First-principles data

r²SCAN predicts that Ir on the Ce site (IrCe) in fluorite ceric oxide (remark: the spin is unsure) has a number of unpaired electrons in the -3 charge state of 0.0.
r²SCAN gives Fe on the Al site (FeAl) in yttrium aluminum garnet (Y3Al5O12) (on the 24d site with 4 O neighbours at a mean 1.77 Å) a number of unpaired electrons in the +3 charge state of 2, a number of unpaired electrons in the +2 charge state of 3, a number of unpaired electrons in the +1 charge state of 4, a number of unpaired electrons in the 0 charge state of 5, a number of unpaired electrons in the -1 charge state of 4 and a number of unpaired electrons in the -2 charge state of 3.
r²SCAN predicts that vanadium on the Ga site in ordered Ga0.25Al0.75P (space group #215) (an ordered alloy) has a number of unpaired electrons in the +1 charge state of 1, a number of unpaired electrons in the 0 charge state of 2, a number of unpaired electrons in the -1 charge state of 3, an on-site magnetic moment of V in the +1 charge state, integrated over the PAW sphere of 1.16 μB, an on-site magnetic moment of V in the 0 charge state, integrated over the PAW sphere of 1.88 μB and an on-site magnetic moment of V in the -1 charge state, integrated over the PAW sphere of 2.34 μB.
r²SCAN+rVV10 predicts that Ru on Ge's site in cristobalite-like GeSe2 (space group I-42d) (remark: the spin is unsure) has a number of unpaired electrons in the +1 charge state of 1, a number of unpaired electrons in the 0 charge state of 0.0, a number of unpaired electrons in the -3 charge state of 1, an on-site magnetic moment of Ru in the +1 charge state, integrated over the PAW sphere of 0.44 μB and an on-site magnetic moment of Ru in the -3 charge state, integrated over the PAW sphere of 0.62 μB.
r²SCAN predicts that Be on Mg's site in MgZnO2 (space group Pmc21) (an ordered alloy) has a number of unpaired electrons in the +1 charge state of 1 and a number of unpaired electrons in the 0 charge state of 0.0.
r²SCAN+rVV10 predicts that La on Mo's site in 2H-MoTe2 (space group P63/mmc) (remark: the spin is unsure) has a number of unpaired electrons in the -2 charge state of 1, a number of unpaired electrons in the -3 charge state of 0.0 and an on-site magnetic moment of La in the -2 charge state, integrated over the PAW sphere of 0.02 μB.
r²SCAN+rVV10 gives Mn on the Al site (MnAl) in ordered In0.75Al0.25As (space group #215) (an ordered alloy) a number of unpaired electrons in the 0 charge state of 4, a number of unpaired electrons in the -1 charge state of 5, an on-site magnetic moment of Mn in the 0 charge state, integrated over the PAW sphere of 3.97 μB and an on-site magnetic moment of Mn in the -1 charge state, integrated over the PAW sphere of 4.25 μB.
r²SCAN predicts that Sr on the Si site (SrSi) in silicon carbodiimide nitride (space group #41) has a number of unpaired electrons in the -1 charge state of 1 and a number of unpaired electrons in the -2 charge state of 0.0.
r²SCAN+rVV10 predicts that Pt on the Cd site (PtCd) in wurtzite cadmium(II) selenide (space group #186) (remark: the spin is unsure) has a number of unpaired electrons in the 0 charge state of 2, a number of unpaired electrons in the -1 charge state of 1, an on-site magnetic moment of Pt in the 0 charge state, integrated over the PAW sphere of 0.94 μB and an on-site magnetic moment of Pt in the -1 charge state, integrated over the PAW sphere of 0.53 μB.
r²SCAN predicts that K on the Ca site (KCa) in fluorite calcium difluoride has a number of unpaired electrons in the 0 charge state of 1 and a number of unpaired electrons in the -1 charge state of 0.0.
r²SCAN predicts that a Co interstitial (Co_i) in tetragonal hafnium(IV) oxide (remark: a lower state may be missing) has a number of unpaired electrons in the 0 charge state of 1, a number of unpaired electrons in the -1 charge state of 0.0 and a number of unpaired electrons in the -3 charge state of 0.0.
r²SCAN+rVV10 gives a C interstitial (C_i) in zinc blende indium monoantimonide (remark: the spin is unsure; a lower state may be missing) a number of unpaired electrons in the 0 charge state of 0.0.
r²SCAN predicts that Cu on the Hf site (CuHf) in zircon-type hafnium(IV) silicate (remark: the spin is unsure) has a number of unpaired electrons in the +1 charge state of 2, a number of unpaired electrons in the 0 charge state of 3, a number of unpaired electrons in the -1 charge state of 2, a number of unpaired electrons in the -2 charge state of 1, a number of unpaired electrons in the -3 charge state of 0.0 and an on-site magnetic moment of Cu in the +1 charge state, integrated over the PAW sphere of 0.99 μB.
r²SCAN+rVV10 predicts that a Cu interstitial (Cu_i) in hexagonal boron nitride (remark: the spin is unsure; a lower state may be missing) has a number of unpaired electrons in the +1 charge state of 0.0, a number of unpaired electrons in the 0 charge state of 1, a number of unpaired electrons in the -1 charge state of 0.0 and an on-site magnetic moment of Cu in the 0 charge state, integrated over the PAW sphere of 0.25 μB.
r²SCAN+rVV10 gives a Co interstitial (Co_i) in ordered Mg0.75Cd0.25Te (space group #215) (an ordered alloy) (remark: a lower state may be missing) a number of unpaired electrons in the +2 charge state of 3, a number of unpaired electrons in the +1 charge state of 2, a number of unpaired electrons in the -1 charge state of 2, an on-site magnetic moment of Co in the +2 charge state, integrated over the PAW sphere of 2.37 μB, an on-site magnetic moment of Co in the +1 charge state, integrated over the PAW sphere of 1.87 μB and an on-site magnetic moment of Co in the -1 charge state, integrated over the PAW sphere of 1.72 μB.
r²SCAN gives Na on the Al site (NaAl) in ordered Ga0.75Al0.25P (space group #215) (an ordered alloy) (remark: the spin is unsure) a number of unpaired electrons in the +4 charge state of 0.0, a number of unpaired electrons in the +2 charge state of 0.0, a number of unpaired electrons in the +1 charge state of 3, a number of unpaired electrons in the 0 charge state of 2, a number of unpaired electrons in the -1 charge state of 1 and a number of unpaired electrons in the -2 charge state of 0.0.